[r2SCAN+rVV10] Al(tBu)3 adsorbed on α-cristobalite SiO2(101) with 4.9 single silanols per nm², coverage 0.61 per nm², intact: d_min(Al_ads-O_surf) = 2.03 angstrom, largest change in d(Al–C) from the free to the adsorbed molecule = 0.023 angstrom